| Formula | Space group | Case | Functional | Remark | Average rate of phonon scattering by defects at 2 THz from bond-stiffness changes alone [ns⁻¹] | Average rate of phonon scattering by defects at 3 THz from bond-stiffness changes alone [ns⁻¹] | Average rate of phonon scattering by defects at 4 THz from bond-stiffness changes alone [ns⁻¹] | Average rate of phonon scattering by defects at 6 THz from bond-stiffness changes alone [ns⁻¹] | Average rate of phonon scattering by defects at 8 THz from bond-stiffness changes alone [ns⁻¹] | Average rate of phonon scattering by defects at 12 THz from bond-stiffness changes alone [ns⁻¹] |
|---|---|---|---|---|---|---|---|---|---|---|
| 3C-SiC | No. 216 | Si-site Co (CoSi), q = +1, n_def = 1 × 10²⁰ cm⁻³, no scattering by free carriers | HSE06 (partly with r2SCAN force constants) + T-matrix and Boltzmann transport | the same calculation in r2SCAN missed its lab check on dopants that give free carriers; the defect's scattering is probably a little low; from a small supercell, whose images affect the defect strongly | 0.043 | 0.23 | 0.75 | 3.8 | 21 | 39 |